Computed values

TaRu2Al (I-4m2); HSE06; energy of formation: -0.5 eV per atom
MgZn2P2 (P-3m1); MS2 (remark: doubtful: it includes the strain energy of another functional's geometry); energy of formation: -0.4 eV per atom
YZr2Rh (P4mm); PBEsol; elastic constant C13: 74.68 GPa; elastic constant C33: 102.5 GPa; elastic constant C44: 45.57 GPa; Drude plasma energy (mean over directions): 4.052 eV; Drude plasma energy (in the basal plane): 4.375 eV; resistivity times mean free path, ρλ (mean over directions): 10.20 10⁻¹⁶ Ω m²
V4WRu (Cmmm), -2% (001) biaxial strain; r2SCAN; lattice constant a: 4.161 Å; lattice constant b: 8.861 Å; lattice constant c: 4.326 Å; density: 10.18 g/cm³; mean distance to the nearest neighbour: 2.546 Å; shortest distance from W to its first shell of neighbours: 2.560 Å